{"compound": "reconstructed bare monoclinic HfO2(001) with O then replaced by S at 2.8 per nm²", "system": "recoil ejection of Hf from the surface, kick along the outward normal to the Hf atom, which has 4 Hf-O and 2 Hf-S bonds to the surface and lies 1.16 Å below the highest atom, 1.06 nm² cell at 0 K, one trajectory after a recoil of 16.98 eV, the departing fragment being the kicked atoms with any ligands that hung on them, less any that have broken away", "method": "r²SCAN molecular dynamics", "magnetic moment within the departing fragment's atomic spheres at 117.97 fs [Bohr magnetons]": 0.00, "magnetic moment within the departing fragment's atomic spheres at 154.83 fs [Bohr magnetons]": 0.00, "magnetic moment within the departing fragment's atomic spheres at 209.59 fs [Bohr magnetons]": 0.00, "magnetic moment within the departing fragment's atomic spheres at 270.78 fs [Bohr magnetons]": 0.00, "magnetic moment within the departing fragment's atomic spheres at 321.13 fs [Bohr magnetons]": 0.00}